Crystal & Space group & System & Method & Remark & Result \\
\hline
YNiZn11 & #2 & - & r²SCAN & - & a-axis lattice constant 4.997 Å; lattice parameter b 6.667 Å; lattice constant c 6.667 Å \\
ordered In0.75Ga0.25As0.875Sb0.125 & #8 & Mg replacing In (site 2 of 6), 1 in 18 & HSE06 & doubtful: it includes the strain energy of another functional's geometry & substitution energy 0.10 eV \\
Ba2Au6Ge3 & #189 & (10-10) face, 20.5 Å film & SG4 & - & mean density of states in a window of roughly ±0.2 eV centred on E_F 0.392 states/eV per atom \\
Ta2RuPt & #139 & neutral vacancy on the Ta sublattice, 32-atom cell & mBEEF & - & mean density of states in a window of roughly ±0.4 eV centred on E_F 0.696 states/eV per atom \\
Al3AsSb2 & #119 & (100) face, 4.3 Å film & r2SCAN+rVV10 & - & CBM depth below vacuum 3.67 eV \\
Zr2Ag3 & #139 & (110) face, 9.5 Å film & PBEsol & - & surface energy γ 1.55 J m-2 \\
ordered MoS0.25Se1.5Te0.25 & #6 & neutral vacancy on the Mo sublattice (site 3 of 4), 24-atom cell, from the pure elements & LDA & doubtful: it includes the strain energy of another functional's geometry & E_form 4.39 eV \\
NdAlGe2 & #164 & - & PBEsol & - & net magnetic moment μ 0.88 μB/atom \\
RuBiPb & Fdd2 & - & PET-MAD-S 1.6 (machine-learned potential) & - & θ_D from elastic constants 212.2 K \\
ordered Cd0.875Hg0.125S0.5Se0.5 & #1 & neutral vacancy on the Se sublattice (site 2 of 4), 32-atom cell, from the pure elements & PET-MAD-S 1.6 (machine-learned potential) & - & E_form 2.98 eV \\
Rh3Sn4 & #166 & (10-11) face, 10.5 Å film & r2SCAN+rVV10 & - & mean density of states in a window of roughly ±0.2 eV centred on E_F 0.525 states/eV per atom \\
PbSnSe2 & #160 & two-dimensional (2D) nanosheet, 1 layer & LAK & doubtful & CBM depth below vacuum 4.99 eV \\
Gd2Ge2O7 & #12 & (110) face, 11.1 Å film & HSEsol & - & CBM depth below vacuum 2.26 eV \\
Ti6Al2O & - & (0001) film, about 9 Å thick (on the ordered crystal's own axes), with Hf for the outermost Ti & HLE17 & - & work function 4.63 eV \\
Zr6S3Se8Cl & - & two-dimensional (2D) nanosheet, middle pair & PBEsol & doubtful & work function 5.04 eV \\
La3Cu2Zn7 & #12 & (100) face, 13.2 Å film & LDA & - & mean density of states in a window of roughly ±0.2 eV centred on E_F 0.614 states/eV per atom \\